First-principles data

When a Be$_{B}$ center in CuBC$_4$N$_4$ (P-43m) is calculated with the study of a defect (r²SCAN, against HSE06's band edges, with one trapped carrier's self-interaction removed), the defect formation enthalpy at mid-gap E$_F$ under the growth conditions most favourable to the defect is -0.05 eV.
We ran HSE06 hybrid DFT on MgBe15Sn16P32 (P-4) and found that its computed E$_{gap}$ is 1.70 eV.